dissociative ionization of gaseous MoCl2(CO) to MoCl2⁺ + CO + 2e⁻ by electron impact by r2SCAN-D4//ωB97X-D3(BJ) (remark: not checked against measurements; a ground state's spin is unsure) -> thermodynamic threshold energy at 0 K 9.83 eV
reaction of NH3 with GeH2(SiH3)–SiH3 (model compound for SiGe) that cleaves the Ge–Si linkage in aqueous solution, 3 further explicit waters, etchant at 1 mol/L, direct path with no adduct by ωB97M-V/C-PCM//B3LYP-D4 (remark: this method missed its lab check; ωB97M-V's barriers for Ge and SiGe are far above those from measured etch rates) -> Δ‡G at 25 °C (greatest increase from the reactants or any preceding local minimum) 183.1 kJ mol⁻¹, lg(k/s⁻¹) per bond from Eyring theory at 25 °C and c(etchant) = 1 mol/L -19.3
gaseous ZnCl2(C2H4), name: dichloro(ethylene)zinc by binary-encounter-Bethe (BEB) theory on Hartree-Fock orbitals with an ωB97M-V threshold (remark: not checked against measurements) -> electron collisional ionisation rate coefficient in a Maxwellian plasma with kT_e = 2 eV 2.3e-16 m³/s, electron collisional ionisation rate coefficient in a Maxwellian plasma with kT_e = 3 eV 2.3e-15 m³/s, electron collisional ionisation rate coefficient in a Maxwellian plasma with kT_e = 5 eV 1.7e-14 m³/s, electron collisional ionisation rate coefficient in a Maxwellian plasma with kT_e = 10 eV 9.1e-14 m³/s
hydrogenated amorphous silicon carbide (SiC:H) with 42% H (modelled as Si40C44H60), reaction Si-C + H2 → Si-H + H-C of one molecule with one Si-C bond, at one 1.94 Å bond picked for a low transition state, with the attacked Si bonded to 3 C and 1 Si, and the leaving C to 1 H and 3 Si at angles of 105°, 111° and 112° to the bond, in the product by r2SCAN+rVV10 (remark: the glass is a bond-switching model) -> net atomic charge on the attacked Si (Bader) 2.10 e, QTAIM charge of the leaving C atom -1.41 e, partial charge (Bader) on the attacking H of the molecule -0.66 e, Bader charge on the transferred H atom 0.05 e
bare (-111) surface of monoclinic HfO2, reaction Hf(SCH3)2* + CH3SH(g) → Hf(SCH3)3* + H* (on O) at a top Hf atom (originally bonded to 6 O), 1.31 nm² cell by rev-vdW-DF2//r2SCAN+rVV10 (remark: not checked against measurements; a state may be metastable) -> reaction energy of the ligand's uptake 0.38 eV
the reaction WCl5* + H* → WCl4* + HCl* on Si-terminated tetragonal WSi2(112) by harmonic transition-state theory on optB88-vdW//rev-vdW-DF2 (remark: the same calculation in rev-vdW-DF2 missed its lab check on barriers; close to its periodic image, so may depend on the cell's size; only an estimate, as no saddle converged; a reactant or product has no intact minimum) -> log10(k_f/s⁻¹) at 200 °C, per site at unit coverages -8.1, log10(k_f/s⁻¹) at 300 °C, per site at unit coverages -4.3, log10(k_f/s⁻¹) at 400 °C, per site at unit coverages -1.6
an antiparallel bilayer of HfSe2 sliding from AbC AcB to AbC BaC stacking, under a vertical pressure of 4 GPa, sites lettered from the bottom, anions in capitals by DFT (LDA) (remark: not checked against measurements) -> energy per unit length of a shear soliton (FK model) 1.072 eV/nm, tensile domain wall energy (Frenkel-Kontorova model) 1.681 eV/nm, width of a tensile stacking boundary according to the Frenkel-Kontorova model 4.20 nm
amorphous Ga-Zn oxide (Ga:Zn = 5:1), Ga atom (bonded to 5 O at 1.86 to 2.08 Å), defect-free, quenched sample 2 by r2SCAN with semicore states (remark: such values missed their lab check; a learned potential made the glass) -> ⁷¹Ga quadrupolar coupling constant C_Q -18.4 MHz
AlN (P63mc), cleavage through a sheet of interstitial He in the (10-10) plane, wurtzite structure, 1.62 He per nm² or 1 per 4 primitive cells of the plane, neutral cell, cut between atomic planes 1.79 Å apart, with Al and N outermost on both sides, with He on the relaxed surface after cleaving by DFT-r2SCAN (remark: the height means little; the guest has left the surface) -> height of helium relative to the outermost substrate atom 4.38 Å
RhCp(CO)2 adsorbed on Rh(111) precovered with 1.9 (Cp) per nm², 1.57 nm² cell by r2SCAN+rVV10//rev-vdW-DF2 (remark: the same calculation in rev-vdW-DF2 missed its lab check on clean surfaces; it may split as it lands; the slab's lower magnetic state isn't used) -> change in adsorbate binding energy from the clean surface (positive = weakened, negative = strengthened) -0.02 eV
cubic Ir (iridium) (Fm-3m, No. 225), substitutional Cd on the Ir site at the (111) intrinsic stacking fault by PBEsol on r2SCAN geometries (remark: not checked against measurements) -> E_seg at the site nearest the fault plane, negative for binding -0.296 eV
amorphous InZnO_x (In/Zn = 1/1), O atom (bonded to 2 In and 2 Zn; 2.84 Å from the defect) at an O vacancy holding two H (charge +2; as one H on metal and a hydroxyl; the missing O was bonded to 2 In and 1 Zn; nearest metals Zn at 1.9 Å, In at 2.0 Å, In at 2.3 Å, In at 3.2 Å and In at 3.4 Å) by DFT-r2SCAN (remark: not checked against measurements; a learned potential made the glass; without the cell's charged background, about 0.2 eV higher per unit of positive charge; with the core hole its sign may differ) -> O 1s binding energy shift in the initial-state approximation, relative to the O mean in the pristine film 0.10 eV, initial-state contribution to the O 1s binding energy shift, referenced to the same atom with no defect present 0.25 eV
SiH3N(CH3)2* dissociation to N(CH3)2* + SiH3* on NbSi2(10-12)-Si by rev-vdW-DF2 (remark: this method missed its lab check; the saddle has no imaginary mode on a rigid slab; it probably has a faster way to split) -> E_a from the adsorbed reactant 0.31 eV, transition-state energy referenced to the vapor-phase reactant -1.40 eV
4H-silicon carbide, H_{C} defect, on the 2a site with 4 Si neighbours at a mean 1.89 Å by DFT-r2SCAN -> number of unpaired electrons (q = +3) 0.0, number of unpaired electrons (q = +1) 0.0, number of unpaired electrons (q = 0) 1, number of unpaired electrons (q = -1) 0.0, on-site magnetic moment of H in the 0 charge state, integrated over the PAW sphere -0.01 μ_B
H-passivated Si(100)-2×1 (one H on every dimer atom) after an uptake of 3.4 HCl/nm², recoil ejection of Cl from the surface, kick along the outward normal to the Cl atom, which has 1 Cl-Si bond to the surface and is outermost, 1.18 nm² cell at 0 K, one trajectory after a recoil of 4.685 eV by r2SCAN molecular dynamics -> upward displacement of the Cl atom at 10.31 fs 0.51 Å, upward displacement of the Cl atom at 22.53 fs 1.04 Å, upward displacement of the Cl atom at 37.93 fs 1.56 Å, upward displacement of the Cl atom at 59.93 fs 2.00 Å, upward displacement of the Cl atom at 136.93 fs 2.50 Å
bare Cu(111) slab, reaction Ru(dmbd)(CO)3 → Ru(dmbd)(CO)2* + CO* (Ru(dmbd)(CO)3 = tricarbonyl(2,3-dimethylbutadiene)ruthenium) at a full inhibitor layer of 3-hexyne (bound by hexyne → C6H9* + ½ H2; 2.7 per nm²), 1.48 nm² cell, gas at 10 Pa by transition-state theory on rev-vdW-DF2//r2SCAN+rVV10 (remark: not checked against measurements; with estimated vibrations) -> Arrhenius activation energy of the reaction from the adsorbed state at 250 °C 1.92 eV, decadic logarithm of the rate coefficient in s⁻¹ for reaction out of the adsorbed state at 250 °C -7.5, log k_b (base 10, backward reaction, s⁻¹) at 250 °C 3.6, log10 of the site-normalized forward reaction rate in s⁻¹ at 250 °C, treating the reaction as irreversible -17.8